We ran HSE06, on r²SCAN+rVV10's cells on cubic lithium zinc antimonide and found that its HSE06 E<sub>g</sub>(ε<sub>∥</sub> = +1%) − E<sub>g</sub>(ε<sub>∥</sub> = 0) is -34 meV.
We ran HSE06, on r²SCAN+rVV10's cells on CaSnS<sub>2</sub> (P4/nmm) and found that its HSE06 E<sub>g</sub>(ε<sub>∥</sub> = +1%) − E<sub>g</sub>(ε<sub>∥</sub> = 0) is 83 meV.
We ran HSE06, on r²SCAN+rVV10's cells on LiBeAs (F-43m) and found that its HSE06 E<sub>g</sub>(ε<sub>∥</sub> = +1%) − E<sub>g</sub>(ε<sub>∥</sub> = 0) is -110 meV.
We ran HSE06, on r²SCAN+rVV10's cells on tetragonal thallium indium selenide and found that its HSE06 E<sub>g</sub>(ε<sub>∥</sub> = +1%) − E<sub>g</sub>(ε<sub>∥</sub> = 0) is 30 meV.